compound; symmetry; functional; result
MnFeB; #63; DFT (r2SCAN); "B–B nearest-neighbor distance 1.78 Å; shortest Mn–B distance 2.15 Å; shortest Fe–B distance 2.18 Å"
UOs3; #221; DFT (r2SCAN); shortest U–Os distance 2.83 Å
CaYV2O6; #7; r2SCAN+U; "shortest V–O distance 1.87 Å; shortest Y–O distance 2.22 Å; shortest Ca–O distance 2.29 Å"
ordered NaNbSe1.5S0.5; #156; DFT (r2SCAN); "shortest Nb–S distance 2.54 Å; shortest Nb–Se distance 2.62 Å; shortest Na–S distance 2.82 Å; shortest Na–Se distance 2.90 Å"
C18H14Cl2CoN4; Pc; r2SCAN+rVV10; "shortest C–H distance 1.08 Å; shortest C–N distance 1.34 Å; C–C nearest-neighbor distance 1.38 Å; shortest Co–N distance 1.99 Å; shortest Co–Cl distance 2.23 Å"
Sc2MgCo2; Immm; DFT (r2SCAN); "Co–Co nearest-neighbor distance 2.19 Å; shortest Mg–Co distance 2.63 Å; shortest Sc–Co distance 2.74 Å"
Sc3Np(BO3)4; #146; r2SCAN+U; "shortest B–O distance 1.37 Å; shortest Sc–O distance 2.05 Å; shortest Np–O distance 2.45 Å"
YPt2Al5; #71; DFT (r2SCAN); "shortest Pt–Al distance 2.42 Å; shortest Y–Pt distance 3.13 Å"